Calculated properties

## IrRhAl₆ in #187
PET-OMAD-S (machine-learned potential) results
lowest zone-centre optic mode frequency (negative when imaginary): 103.3 1/cm

## GeTiO₄ in #216
revPBE results
V/N: 24 Å3/atom

## Cd₂SSe in #156
r²SCAN results
theoretical energy band gap: 1.2 eV

## Mg2AsCl in P3m1, -1.2% biaxial strain in the (0001) plane
PBE+D3(BJ) results
strain energy: 2.263 meV/atom
average in-plane stress (tensile positive): -1.339 GPa